compound; system; functional; remark; d(O_ads–Ru_surf), shortest [angstrom]
oxygen adatom on C2H5-precovered ruthenium (0001) (4.9 × 10¹⁴ C2H5 per cm²); 1.02 nm² surface supercell; rev-vdW-DF2; "the layer has a lower arrangement that the search missed; the search may have missed a lower arrangement of the layer"; 1.98